First-principles data

According to DD-RSH-CAM, Co$_{\mathrm{Si}}$ in 4H-SiC (at the 2b Wyckoff position with 4 C nearest neighbours, average distance 1.89 Å) has a distance from the Co atom to its nearest neighbour, C (charge +1) of 2.01 Å, a displacement of the Co atom from the lattice site (charge +1) of 0.01 Å, a distance from the Co atom to its nearest neighbour, C (charge 0) of 1.98 Å, a displacement of the Co atom from the lattice site (charge 0) of 0.04 Å, a distance from the Co atom to its nearest neighbour, C (charge -1) of 1.99 Å and a displacement of the Co atom from the lattice site (charge -1) of 0.01 Å.